wurtzite AlN (P63mc), (Ca_Al + Ca_Al) complex, charge -1, spin 1/2, about Cs symmetry, nucleus: Al with 4 N at 1.84 to 1.91 Å, 2.99 Å from the atom with the most spin by r2SCAN on HSE06 geometries (remark: the isotropic part lacks core polarization) → isotropic hyperfine parameter a for ²⁷Al 0.63 MHz, ²⁷Al dipolar hyperfine coupling b (A∥ = a_iso + 2b) 0.41 MHz
α-Al2O3, (N_O + Ge_Al) complex, charge -1, spin 1/2, about C1 symmetry, nucleus: Al with 6 O at 1.82 to 1.99 Å, 3.59 Å from the atom with the most spin by r2SCAN on HSE06 geometries (remark: this charge is never the stable one; the isotropic part lacks core polarization) → isotropic hyperfine parameter a for ²⁷Al 8.93 MHz, ²⁷Al dipolar hyperfine coupling b (A∥ = a_iso + 2b) 0.66 MHz